Calculated properties

GaAl2As3 (Imm2), (010) surface, 12.2 Å film by DFT (PBE) -> surface energy per unit area 0.73 J/m2
C54 TiSi2 (Fddd), (001) surface, 8.4 Å film by DFT-LDA -> nearest-neighbor distance averaged over all atoms 2.486 Å, slab thickness between the outermost nuclei 6.351 Å, shortest interatomic distance 2.463 Å
theta-Al2O3 (C2/m), (001) surface, 11.0 Å film by DFT (PBE) -> IP 6.57 eV
marcasite iron ditelluride, (010) slab, 12.5 Å film by DFT (PBE) (remark: doubtful) -> surface energy per unit area 0.85 J/m2
WSSe (Cm, monoclinic) by r2SCAN+D3(BJ) -> mean interlayer spacing ⟨d⟩ 6.400 Å
ordered ScGa0.5Al0.5O3 (R3, rhombohedral), neutral Sc monovacancy (site 2 of 2), 40-atom cell by revTPSS -> net spin magnetic moment per cell 3 Bohr magnetons, max. atomic spin moment ms 0.373 Bohr magnetons
scandium aluminate (R32, rhombohedral) by DFT (PBE) (remark: doubtful: it includes the strain energy of another functional's geometry) -> formation energy per atom -3.17 eV per atom
CdHgSSe (R3m), (11-20) surface, 8.6 Å film by DFT (PBE) -> nearest-neighbor distance averaged over all atoms 2.560 Å, slab thickness between the outermost nuclei 7.190 Å, shortest interatomic distance 2.510 Å
TaSi3Ge4 (P-43m, cubic) by DFT-LDA -> unit cell dimension a 5.607 Å
InGaAlSb3 (P3m1, trigonal), (11-20) slab, 4.4 Å film by PW91 -> IP 4.96 eV
HfZrCN (P4/mmm), (110) surface, 4.6 Å film by SevenNet-0 (machine-learned potential) -> surface energy per unit area 1.35 J/m2
Nb4MnC2S4 (P2/m, monoclinic), Br-for-S substitution (4-fold site), 12.5% Br by DFT (PBE) -> average DOS within approximately ±0.4 eV of the Fermi level 0.369 states/eV per atom, spin polarization around the Fermi energy -4.93 %, net spin magnetic moment per cell 8.317 Bohr magnetons, max. atomic spin moment ms 3.744 Bohr magnetons
trimanganese tetraoxide (I4_1/amd, tetragonal), S-for-O substitution, 1 in 16 by DFT (PBE) (remark: not the ground state) -> unit cell dimension a 5.872 Å, c lattice constant 9.812 Å, mean dopant-site bond length (CN = 3) 2.302 Å, relative change in volume per atom 3.855 %
TaW2MoN4 (P3m1, trigonal), neutral Mo monovacancy, 32-atom cell by DFT (PBEsol) -> mean radial displacement of the defect's first coordination shell (positive outward) 0.053 Å, largest host-atom relaxation distance 0.182 Å
antimony tribromide (R-3, rhombohedral) by PBE0@PBE -> computed band gap 4.08 eV
ditantalum boride (Pbcn, orthorhombic), (001) slab, 8.4 Å film by PET-OMat-S (machine-learned potential) -> surface energy per unit area 2.97 J/m2
Li2TaNbO6 (R3) by DFT (PBEsol) (remark: doubtful: the result may have an error that comes from the set-up or the analysis) -> CBM effective mass 1.30 m_0
Cu3Ti-type Cu3Sn, Ag-for-Cu substitution (site 1 of 2), 8.33% Ag by DFT (PBEsol) -> average DOS within approximately ±0.4 eV of the Fermi level 0.255 states/eV per atom
ordered Hf0.5Ti0.5Si (Pmn2_1, orthorhombic), (100) slab, 5.5 Å film by DFT (PBEsol) -> surface energy per unit area 2.11 J/m2
Hf2Zr2TiWN6 (C2, monoclinic) by DFT (PBE) -> average DOS within approximately ±0.4 eV of the Fermi level 0.377 states/eV per atom, ΔH_mix relative to HfZrTiN3 (Imm2) and HfZrWN3 (Imm2) -10.14 meV per atom
VReSi4 (C2/m), (100) surface, 7.7 Å film by DFT (PBEsol) (remark: doubtful: it includes the strain energy of another functional's geometry) -> surface energy per unit area 2.60 J/m2
ordered Sn0.25Ge0.375Si0.375 (P1, triclinic), Al-for-Sn substitution (next to 3 Si and 1 Sn), 1 in 8 by DFT (PBE) -> substitution energy E_sub 0.17 eV
ordered Sn0.5Si0.5O2 (P2_1, monoclinic) by DFT-LDA (remark: doubtful) -> hole effective mass (harmonic mean over directions) 5.341 m_0
C2/c ferrous metasilicate clinopyroxene by DFT-LDA -> net magnetization 0.80 μ_B/atom